HSE06 gives the V_O-Al_La associate in A-lanthanum oxide (charge -2, spin 1, on the O site with 4 La at a mean 2.39 Å, about C1 symmetry, nucleus: La with 6 O at 2.38 to 2.84 Å, with the most spin) (remark: hardly checked against measurements for such a metal; the ground state is unsure; probably depends on the cell's size; the orbital term is left out, and may be large; the isotropic part lacks core polarization) a smallest-magnitude principal value of the ¹³⁹La hyperfine tensor of 30.0 MHz, a middle eigenvalue of the ¹³⁹La hyperfine interaction tensor (ordered by absolute value) of 31.0 MHz and a principal ¹³⁹La hyperfine coupling of largest magnitude of 51.6 MHz.